Computed values

- fluorine diffusion from below toward the Mo(111) surface, surface coverage of 5.8 F atoms per nm², 3 per supercell, most weakly adsorbed atom going from its most favorable site no deeper than 2.15 Å to its most favorable surface site, the rest left on the surface: RPBE on rescaled rev-vdW-DF2 geometries (remark: not checked against measurements; a lower route may have been missed) overall energy barrier without zero-point correction 0.23 eV
- hydroxylated monoclinic HfO2(-111), with 2.3 terminal OH and 2.3 bridging OH per nm², surface Hf atom (bonded to 6 O, and to N of the adsorbate; 1.8 Å below the adsorbate-free surface's top heavy atom) beside intact adsorbed SiH3(NMe2), coverage 0.76 per nm²: HSE06 ΔSCF on r2SCAN+rVV10 geometries (remark: its lab check passed, but had no case like this; less sure for a transition metal in a compound) Hf 4f7/2 binding energy shift relative to the substrate peak 0.12 eV
- hydroxylated α-Al2O3(1-102), with 4.1 terminal OH and 4.1 bridging OH per nm², etch step *Al + *OH + HF(g) + NH3(g) → *Al-F + H2O(g) + NH3(g) (HF turning OH into H2O, with NH3 as the proton's relay), 1.22 nm² cell: rev-vdW-DF2//r2SCAN+rVV10 (remark: not checked against measurements; a better way to the gas may need less) total desorption energy of the two gaseous products 2.54 eV
- clean MgO(100), O atom (bonded to C; O-C 1.14 Å; one of 2 alike) of intact adsorbed Mo(CO)6, surface coverage 0.71 nm⁻²: r2SCAN ΔSCF on r2SCAN+rVV10 geometries (remark: its lab check passed, but had no case like this; a bond of the surface opens) O 1s BE (vs. E<sub>vac</sub> of the adsorbate-free surface, one-point calibration to experiment) 537.98 eV, O 1s binding energy shift relative to the substrate peak 4.11 eV, ΔBE_initial(O 1s) vs. substrate peak 4.13 eV, O 1s core-level shift from the substrate line (final-state part only) -0.02 eV
- amorphous ternary oxide containing indium and zinc in a mole ratio of 1 to 2, O atom (bonded to 2 In and 2 Zn; 3.28 Å from the defect) at interstitial H (charge +1; as a hydroxyl; nearest metals Zn at 2.4 Å, Zn at 2.4 Å, Zn at 2.5 Å, Zn at 2.6 Å and In at 2.6 Å): r2SCAN (remark: such values missed their lab check; a learned potential made the glass; the sign means little, as η is near 1) oxygen-17 quadrupolar coupling C_Q -1.56 MHz, asymmetry parameter of the nuclear quadrupole interaction 0.93
- Br loss from TaBr<sub>5</sub>* to give TaBr<sub>4</sub>* and Br* on the Si-terminated (10-12) facet of TaSi<sub>2</sub> already carrying 6.5 I adatoms per nm², periodic surface cell of 1.53 square nanometres: r2SCAN+rVV10//rev-vdW-DF2 (remark: the same calculation in rev-vdW-DF2 missed its lab check on clean surfaces' barriers; the surface itself rearranges; the layer rearranges into a higher form than its reference, and a lower one may exist; the search may have missed a lower arrangement of the layer; only an estimate, as no saddle converged) transition-state level on the energy profile, with the gas-phase reactant as zero 0.82 eV
- the reaction CH3NH2* → CH3* + NH2* on Al-terminated Ni2Al3(10-11): rev-vdW-DF2 (remark: not checked against measurements) surface reaction energy ΔE, each adsorbate in its own cell -1.54 eV
- Ge (germanium), v<sub>Ge</sub>-N<sub>Ge</sub>, at the measured lattice, charge -3, C3v symmetry, atom: the defect's N, with 3 Ge as neighbours: r2SCAN (remark: a nearby empty level may soften the modes too much) on-site IFC along the stiffest principal axis (rest of the lattice fixed) 14.1 eV/Å², middle eigenvalue of the on-site force-constant matrix with all other atoms held fixed 14.0 eV/Å², smallest eigenvalue of the on-site force-constant matrix with all other atoms held fixed 2.91 eV/Å²